Q: What does r2SCAN meta-GGA give for Cr3LaSn (space group P2_1/m)?
A: The total magnetic moment per atom is 0.01 μB per atom.

Task: estimate the r2SCAN meta-GGA result for Al2Au2Zr (space group P-3m1).
Answer: total magnetic moment per atom 0.00 μB per atom

Q: What does r2SCAN+rVV10 give for FeIn2Se6Si (space group C2)?
A: The total magnetic moment per atom is 0.00 μB per atom.

Q: What does r2SCAN meta-GGA give for CInTi (space group C2/m)?
A: The total magnetic moment per atom is 0.00 μB per atom.

Q: What does r2SCAN+U give for Zn2MnO3 (space group Cm)?
A: The total magnetic moment per atom is 0.00 μB per atom.

Task: estimate the r2SCAN meta-GGA result for Pd5Te (space group C2/m).
Answer: total magnetic moment per atom 0.00 μB per atom

Q: What does r2SCAN meta-GGA give for Al4SiC2 (space group Fd-3m)?
A: The total magnetic moment per atom is 0.00 μB per atom.

Q: What does r2SCAN meta-GGA give for Al3CO2 (space group P2_1/c)?
A: The total magnetic moment per atom is 0.00 μB per atom.

Task: estimate the r2SCAN+U result for BiMoO4 (space group Pna21).
Answer: total magnetic moment per atom 0.00 μB per atom

Task: estimate the r2SCAN meta-GGA result for Cu2Mn2Ni (space group P4_2/m).
Answer: total magnetic moment per atom 0.00 μB per atom

Task: estimate the r2SCAN+rVV10 result for O5Y4 (space group P2) (remark: the magnetic order is undecided).
Answer: total magnetic moment per atom 0.03 μB per atom

Q: What does r2SCAN meta-GGA give for BMo3N5 (space group Pbam) (remark: the magnetic order is undecided)?
A: The total magnetic moment per atom is 0.04 μB per atom.

Q: What does r2SCAN meta-GGA give for CuO3Sc (space group R3c)?
A: The total magnetic moment per atom is 0.00 μB per atom.

Q: What does r2SCAN+rVV10 give for GaMo3N5 (space group Cm)?
A: The total magnetic moment per atom is 0.00 μB per atom.

Task: estimate the r2SCAN meta-GGA result for CoMn2Zn (space group P4/nmm).
Answer: total magnetic moment per atom 0.00 μB per atom

Q: What does r2SCAN+rVV10 give for TiRuTeO7 (space group C2)?
A: The total magnetic moment per atom is 0.00 μB per atom.

Q: What does r2SCAN meta-GGA give for BaN2Ti (space group P4/nmm)?
A: The total magnetic moment per atom is 0.00 μB per atom.

Q: What does r2SCAN meta-GGA give for Al2BRu2Sm (space group P4/mmm) (remark: 4f moments left out)?
A: The total magnetic moment per atom is 0.00 μB per atom.

Task: estimate the r2SCAN meta-GGA result for OSnSr (space group C2/m).
Answer: total magnetic moment per atom 0.00 μB per atom

Q: What does r2SCAN meta-GGA give for CaCuMgVSe4 (space group R3m) (remark: the magnetic order is undecided)?
A: The total magnetic moment per atom is 0.27 μB per atom.

Task: estimate the r2SCAN meta-GGA result for CoTi2WN5 (space group Cm).
Answer: total magnetic moment per atom 0.00 μB per atom

Task: estimate the r2SCAN meta-GGA result for InOs3Ta2 (space group P-3m1).
Answer: total magnetic moment per atom 0.00 μB per atom

Q: What does r2SCAN meta-GGA give for HfN8SrY6 (space group Fm-3m)?
A: The total magnetic moment per atom is 0.00 μB per atom.

Q: What does r2SCAN meta-GGA give for FeNi2V5 (space group P-4m2)?
A: The total magnetic moment per atom is 0.00 μB per atom.